| Formula | Space group | Functional | Remark | Magnetic moment [μB/atom] |
|---|---|---|---|---|
| BiCdZnO₂(PO₄) | Pnma | PBEsol | - | 0.0 |
| PbHgS2 | R-3m | r2SCAN+rVV10 | - | 0.0 |
| monoclinic CuO | - | r2SCAN+U+rVV10 | - | 0.0 |
| NiTi11O24 | P2 | r2SCAN+U | - | 0.0 |
| AlZrNbO₆ | P321 | r2SCAN | - | 0.0 |
| HfTaRu₂ | Fm3̄m | r2SCAN | the magnetic order is undecided | 0.1 |
| BaTi₁₅C₁₂O₆ | P6₃/mcm | r2SCAN | - | 0.0 |
| Cs₃Y₂I₉ | P6₃/mmc | r2SCAN | - | 0.0 |
| LaRuH₅ | Immm | r2SCAN | - | 0.0 |
| BeSiN2 | P41212 | HSE06 | - | 0.0 |
| CaO2 | C2/c | r2SCAN+rVV10 | - | 0.0 |
| Ca₃GeS₄ | Fmm2 | r2SCAN | - | 0.0 |
| Y₂MgO₂Se₂ | R3̄m | r2SCAN+rVV10 | - | 0.0 |
| UCoC₂ | P4/nmm | r2SCAN | - | 0.0 |
| Sc₂Mg₂Zr₄Nb₂Al₉ | R3̄m | r2SCAN | - | 0.0 |
| CaMgSbCl | R-3m | r2SCAN+rVV10 | - | 0.0 |